Computed values

RPBE gives Cl transport along the Σ11 (332)/[1$\bar{1}$0] symmetric tilt grain boundary in face-centred cubic Cu (remark: the same calculation in r2SCAN missed its lab check) a segregation energy relative to the most stable site in bulk Cu (negative = favourable) of -0.82 eV.